First-principles data

According to rev-vdW-DF2 on r2SCAN+rVV10 geometries, one CO molecule on a free-standing h-BN monolayer with a pore of four hexagons fused like pyrene (16 atoms removed), each of the 10 pore-edge atoms saturated by one H (faces of the relaxed defect differ, and one is labelled the upper face) (remark: r2SCAN+rVV10 missed its lab check on the few such cases measured; partly strain, at r2SCAN+rVV10's lattice constant) has a barrier to pass through the sheet from the upper-side physisorption well of 0.015 eV.